{"compound": "Pd5InGe", "space_group": "P4/mmm", "method": "r2SCAN meta-GGA", "average QTAIM atomic volume of Pd [Å3]": 17.1, "average QTAIM atomic volume of In [Å3]": 14.8, "average QTAIM atomic volume of Ge [Å3]": 12.6}
{"compound": "MgPt2Cu", "space_group": "P4/mmm", "method": "r2SCAN meta-GGA", "average QTAIM atomic volume of Mg [Å3]": 4.9, "average QTAIM atomic volume of Pt [Å3]": 20.4, "average QTAIM atomic volume of Cu [Å3]": 11.7}
{"compound": "Pd2CuAu2", "space_group": "C2/m", "method": "r2SCAN meta-GGA", "average QTAIM atomic volume of Pd [Å3]": 15.3, "average QTAIM atomic volume of Cu [Å3]": 11.4, "average QTAIM atomic volume of Au [Å3]": 17.4}
{"compound": "Sr2Rh2CuGe3", "space_group": "Amm2", "method": "r2SCAN meta-GGA", "average QTAIM atomic volume of Sr [Å3]": 18.1, "average QTAIM atomic volume of Rh [Å3]": 20.1, "average QTAIM atomic volume of Cu [Å3]": 20.1, "average QTAIM atomic volume of Ge [Å3]": 21.3}
{"compound": "C18H14ClN3O3", "space_group": "P-1", "method": "r²SCAN+rVV10", "average QTAIM atomic volume of C [Å3]": 9.3, "average QTAIM atomic volume of H [Å3]": 4.9, "average QTAIM atomic volume of O [Å3]": 17.4, "average QTAIM atomic volume of N [Å3]": 18.0, "average QTAIM atomic volume of Cl [Å3]": 31.6}
{"compound": "La3CuAu3", "space_group": "Imm2", "method": "r2SCAN meta-GGA", "average QTAIM atomic volume of La [Å3]": 23.7, "average QTAIM atomic volume of Cu [Å3]": 18.7, "average QTAIM atomic volume of Au [Å3]": 30.4}
{"compound": "La4S2Br3", "space_group": "P-3m1", "method": "r²SCAN+rVV10", "average QTAIM atomic volume of La [Å3]": 23.9, "average QTAIM atomic volume of S [Å3]": 27.3, "average QTAIM atomic volume of Br [Å3]": 36.2}
{"compound": "Pt3AuO6", "space_group": "Cmmm", "method": "r2SCAN meta-GGA", "average QTAIM atomic volume of Pt [Å3]": 14.3, "average QTAIM atomic volume of Au [Å3]": 16.7, "average QTAIM atomic volume of O [Å3]": 9.8}
{"compound": "Ba5AlIr2O11", "space_group": "Pnma", "method": "r2SCAN meta-GGA", "average QTAIM atomic volume of Ba [Å3]": 23.4, "average QTAIM atomic volume of Al [Å3]": 3.4, "average QTAIM atomic volume of Ir [Å3]": 11.3, "average QTAIM atomic volume of O [Å3]": 14.3}
{"compound": "RaZrO3", "space_group": "Pm-3m", "method": "r2SCAN meta-GGA", "average QTAIM atomic volume of Ra [Å3]": 24.9, "average QTAIM atomic volume of Zr [Å3]": 10.0, "average QTAIM atomic volume of O [Å3]": 13.9}
{"compound": "magnesium metaborate (MgB2O4)", "space_group": "Pbcn", "method": "r2SCAN meta-GGA", "average QTAIM atomic volume of Mg [Å3]": 5.2, "average QTAIM atomic volume of B [Å3]": 1.4, "average QTAIM atomic volume of O [Å3]": 15.0}
{"compound": "C17H15N2O2", "space_group": "Cc", "method": "r²SCAN+rVV10", "average QTAIM atomic volume of C [Å3]": 10.4, "average QTAIM atomic volume of H [Å3]": 5.9, "average QTAIM atomic volume of O [Å3]": 15.3, "average QTAIM atomic volume of N [Å3]": 10.2}
{"compound": "K5Pu3O12", "space_group": "P-62m", "method": "r²SCAN+U", "average QTAIM atomic volume of K [Å3]": 18.8, "average QTAIM atomic volume of Pu [Å3]": 14.5, "average QTAIM atomic volume of O [Å3]": 16.2}
{"compound": "Sr3Mg2Ag4", "space_group": "C2/m", "method": "r2SCAN meta-GGA", "average QTAIM atomic volume of Sr [Å3]": 22.0, "average QTAIM atomic volume of Mg [Å3]": 12.9, "average QTAIM atomic volume of Ag [Å3]": 39.7}
{"compound": "FePt6Zn", "space_group": "P4/mmm", "method": "r2SCAN meta-GGA", "average QTAIM atomic volume of Fe [Å3]": 9.4, "average QTAIM atomic volume of Pt [Å3]": 16.4, "average QTAIM atomic volume of Zn [Å3]": 9.8}
{"compound": "La2PtZn3", "space_group": "Pmm2", "method": "r2SCAN meta-GGA", "average QTAIM atomic volume of La [Å3]": 22.9, "average QTAIM atomic volume of Pt [Å3]": 27.4, "average QTAIM atomic volume of Zn [Å3]": 21.0}
{"compound": "Na2CrSb2S6", "space_group": "C2/m", "method": "r2SCAN meta-GGA", "average QTAIM atomic volume of Na [Å3]": 9.6, "average QTAIM atomic volume of Cr [Å3]": 9.8, "average QTAIM atomic volume of Sb [Å3]": 18.7, "average QTAIM atomic volume of S [Å3]": 29.8}
{"compound": "Ta2IrTe6", "space_group": "C2/m", "method": "r²SCAN+rVV10", "average QTAIM atomic volume of Ir [Å3]": 19.6, "average QTAIM atomic volume of Ta [Å3]": 16.0, "average QTAIM atomic volume of Te [Å3]": 31.3}
{"compound": "Ce2NbReN6", "space_group": "P21/c", "method": "r2SCAN meta-GGA", "average QTAIM atomic volume of Ce [Å3]": 16.0, "average QTAIM atomic volume of Nb [Å3]": 9.6, "average QTAIM atomic volume of Re [Å3]": 10.1, "average QTAIM atomic volume of N [Å3]": 11.8}
{"compound": "Y3Ni2In3", "space_group": "P-62m", "method": "r2SCAN meta-GGA", "average QTAIM atomic volume of Y [Å3]": 16.1, "average QTAIM atomic volume of Ni [Å3]": 21.4, "average QTAIM atomic volume of In [Å3]": 28.3}
{"compound": "Hf5In2C3", "space_group": "R-3m", "method": "r2SCAN meta-GGA", "average QTAIM atomic volume of Hf [Å3]": 13.6, "average QTAIM atomic volume of In [Å3]": 27.7, "average QTAIM atomic volume of C [Å3]": 14.2}
{"compound": "Pd6AuSn", "space_group": "C2/m", "method": "r2SCAN meta-GGA", "average QTAIM atomic volume of Pd [Å3]": 15.5, "average QTAIM atomic volume of Au [Å3]": 17.5, "average QTAIM atomic volume of Sn [Å3]": 15.2}
{"compound": "Sr3InN", "space_group": "Pm-3m", "method": "r²SCAN+rVV10", "average QTAIM atomic volume of Sr [Å3]": 21.6, "average QTAIM atomic volume of In [Å3]": 58.4, "average QTAIM atomic volume of N [Å3]": 22.1}
{"compound": "ZnInSb2", "space_group": "I-42d", "method": "r²SCAN+rVV10", "average QTAIM atomic volume of Zn [Å3]": 19.1, "average QTAIM atomic volume of In [Å3]": 27.4, "average QTAIM atomic volume of Sb [Å3]": 38.1}